* orthorhombic MgZnO2 (space group Pmc21), platinum on the magnesium site (Pt_Mg), ordered alloy: DFT-r2SCAN (remark: this charge state isn't settled) Bader charge of the Pt atom in charge state +1 1.08 e, Bader charge of the Pt atom in charge state 0 0.67 e
* rhombohedral barium titanate, platinum in an interstitial position (Pt_i): DFT-r2SCAN Bader charge of the Pt atom in charge state +5 1.38 e, Bader charge of the Pt atom in charge state +4 1.16 e, Bader charge of the Pt atom in charge state +3 1.00 e, Bader charge of the Pt atom in charge state +2 0.77 e